Simulation summary

## α-quartz SiO$_2$(10$\bar{1}$0) slab with vicinal silanols at 7.6 per nm², band of the bend of OH bonded to Si (mixed with the Si-O stretch of OH bonded to Si; the higher in wavenumber of 2 such; one mode per cell) at the reacting site after the step O-H* + HfCl4 → O-HfCl3* + HCl, 1.3 nm² surface cell
PBEsol results
remark: such values missed their lab check in r2SCAN+rVV10; the product may have lower forms
harmonic vibrational wavenumber ν̃: 1085 cm^-1